{"formula": "adsorbate-free Ge(100) with buckled Ge-Ge dimers in a p(2×2) arrangement", "case": "C atom (bonded to 3 H and C; 3.1 Å above the adsorbate-free surface's top heavy atom) of intact adsorbed AlEt3, adsorbate coverage of 0.78 per nm²", "xc": "r²SCAN on r²SCAN+rVV10 geometries", "remark": "at best metastable, as a reacted form is lower", "ground-state QTAIM charge of C [e]": 0.02, "Bader atomic charge q(C) in the core-hole final state, hole charge counted [e]": -1.10, "increase in the adsorbate's Bader electron population with the core hole (an overestimate of the charge transfer)": 0.13}